## MoCrP4 in Cm
DFT-HSE06 results
enthalpy of formation: -0.35 eV/atom

## W2MoVO8 in Cmm2
DFT-HSE06 results
remark: doubtful: it includes the strain energy of another functional's geometry
enthalpy of formation: -2.02 eV/atom

## Mn5Co in Cmmm
DFT-PBEsol results
remark: doubtful
enthalpy of formation: -0.05 eV/atom

## BiSbOS2 in Cm
DFT-PBEsol results
enthalpy of formation: -0.67 eV/atom